We ran r²SCAN+rVV10 on TiOBr2 (titanyl bromide) in C2, #5 and found that its density is 4.28 g/cm³, its energy above competing phases is 45 meV/atom and its cohesive energy is 4.74 eV/atom. In experiments on TiOBr2 (phase not stated), the density is 3.42 g/cm³ (293 K).
When B2 YMg in Pm-3m is calculated with r²SCAN, the density is 3.39 g/cm³, the cohesive energy is 3.03 eV/atom and the states at Fermi level is 1.198 per eV per atom.
When PbAlF5 in C2/c, #15 is calculated with r²SCAN, the density is 5.98 g/cm³, the energy above competing phases is 34 meV/atom and the cohesive energy is 4.84 eV/atom.
We ran r²SCAN on Na4Lu3ScO8 in C2, #5 and found that its density is 6.59 g/cm³, its energy above competing phases is 13 meV/atom and its cohesive energy is 5.82 eV/atom.
We ran r²SCAN on palmierite-type Ba3Nb2O8 in R-3m and found that its density is 5.32 g/cm³, its energy above competing phases is 24 meV/atom and its cohesive energy is 6.37 eV/atom.
When ordered Cs0.5Na1.5O in C2/m, #12 is calculated with r²SCAN, the density is 3.40 g/cm³, the energy above competing phases is 61 meV/atom and the cohesive energy is 2.83 eV/atom.
When YRe2 in Fd-3m, #227 is calculated with PBE, the density is 13.57 g/cm³, the energy above competing phases is 27 meV/atom, the cohesive energy is 6.80 eV/atom and the states at Fermi level is 0.82 per eV per atom.
When TiOCl2 in Imm2 is calculated with r²SCAN+rVV10, the density is 2.90 g/cm³, the energy above competing phases is 84 meV/atom and the cohesive energy is 4.96 eV/atom. In experiments on TiOCl2 (phase not stated), the density is 2.45 g/cm³ (298 K).
When ThOSe (thorium oxyselenide) in P4/nmm, #129 is calculated with r²SCAN+rVV10, the density is 9.52 g/cm³, the energy above competing phases is -109 meV/atom and the cohesive energy is 7.24 eV/atom. Measurements on it find a density of 9.61 g/cm³ (PbFCl type, directly measured density).
We ran r²SCAN+rVV10 on double perovskite cesium sodium scandium chloride and found that its density is 3.23 g/cm³, its energy above competing phases is -29 meV/atom and its cohesive energy is 3.94 eV/atom.
When Ba2AsI in R-3m, #166 is calculated with r²SCAN, the density is 4.68 g/cm³ and the cohesive energy is 3.81 eV/atom.
We ran r²SCAN+D4 on AlGeS in R-3m, #166 and found that its density is 3.28 g/cm³.
We ran r²SCAN on Ba2Rh9B6 in P6/mmm, #191 and found that its density is 8.67 g/cm³, its energy above competing phases is -40 meV/atom, its cohesive energy is 5.79 eV/atom and its states at Fermi level is 0.22 per eV per atom.
When KGaI2 in Cmcm is calculated with r²SCAN+rVV10, the density is 4.00 g/cm³, the energy above competing phases is 109 meV/atom and the cohesive energy is 2.66 eV/atom.
When SrCdZnF6 in Aea2, #41 is calculated with r²SCAN, the density is 5.13 g/cm³, the energy above competing phases is 31 meV/atom and the cohesive energy is 4.15 eV/atom.
We ran r²SCAN+rVV10 on PbICl in P4/nmm and found that its density is 6.74 g/cm³, its energy above competing phases is 15 meV/atom and its cohesive energy is 3.05 eV/atom.
We ran r²SCAN on hexagonal Li2O2 in P63/mmc and found that its density is 2.39 g/cm³, its energy above competing phases is -34 meV/atom and its cohesive energy is 3.74 eV/atom. Experimentally, it has a density of 2.26 g/cm³.
We ran r²SCAN+rVV10 on SrInSiH in P-3m1, #164 and found that its density is 4.53 g/cm³, its energy above competing phases is 73 meV/atom and its cohesive energy is 3.35 eV/atom.
When SrZnO2 (strontium zinc oxide) in Pnma, #62 is calculated with r²SCAN+rVV10, the density is 5.66 g/cm³, the energy above competing phases is -21 meV/atom and the cohesive energy is 4.71 eV/atom.
We ran r²SCAN on HeTi8 in P3m1, #156 (spin-restricted) and found that its density is 4.38 g/cm³, its cohesive energy is 3.87 eV/atom and its states at Fermi level is 0.761 per eV per atom.
We ran r²SCAN on Cu2ZrGeS4 in Pm and found that its density is 4.68 g/cm³.
We ran PBE on delta′-NbN in P63/mmc and found that its density is 8.27 g/cm³, its energy above competing phases is 21 meV/atom, its cohesive energy is 7.25 eV/atom and its states at Fermi level is 0.20 per eV per atom. As measured, NbN (phase not stated) has a cohesive energy of 347 kcal/mol. As measured, NbN (δ, cubic, B1 (rock-salt), Fm-3m) has a density of 8.47 g/cm³ (calculated from X-ray lattice constants).
We ran r²SCAN+rVV10 on LaBO3 in Pnma and found that its density is 5.37 g/cm³, its energy above competing phases is -64 meV/atom and its cohesive energy is 7.21 eV/atom. Experimentally, LaBO3 (high-temperature monoclinic, P21/m) has a density of 5.06 g/cm³ (directly measured density).
We ran PBE on KW4P5 in P63/mmc, #194 (spin-restricted) and found that its density is 9.29 g/cm³, its cohesive energy is 5.58 eV/atom and its states at Fermi level is 0.32 per eV per atom.
We ran r²SCAN on BaLaCu4 in P6/mmm and found that its density is 6.50 g/cm³, its energy above competing phases is 30 meV/atom, its cohesive energy is 3.68 eV/atom and its states at Fermi level is 0.63 per eV per atom.
When Y2Co2I in P-6m2, #187 is calculated with r²SCAN, the density is 5.97 g/cm³, the cohesive energy is 4.38 eV/atom and the states at Fermi level is 0.369 per eV per atom.
We ran r²SCAN on B2 RuGa in Pm-3m and found that its density is 10.52 g/cm³, its cohesive energy is 4.89 eV/atom and its states at Fermi level is 0.877 per eV per atom.
We ran r²SCAN on NaAu4Pb in F-43m and found that its density is 13.53 g/cm³, its cohesive energy is 3.12 eV/atom and its states at Fermi level is 0.603 per eV per atom.
When ThUTe2 in P4/mmm, #123 is calculated with r²SCAN, the density is 9.56 g/cm³, the energy above competing phases is 66 meV/atom, the cohesive energy is 5.04 eV/atom and the states at Fermi level is 0.84 per eV per atom.
We ran r²SCAN on SrPrAl4 in F-43m, #216 and found that its density is 4.16 g/cm³, its energy above competing phases is 22 meV/atom and its states at Fermi level is 0.47 per eV per atom.
We ran r²SCAN+rVV10 on Nb3Cl7 in I4/m, #87 and found that its density is 3.94 g/cm³ and its cohesive energy is 4.49 eV/atom. Experiment gives Nb3Cl7 (Cmce) a density of 3.78 g/cm³.
We ran r²SCAN on IrInSn in F-43m, #216 and found that its density is 11.07 g/cm³, its energy above competing phases is -2 meV/atom, its cohesive energy is 4.55 eV/atom and its states at Fermi level is 0.50 per eV per atom.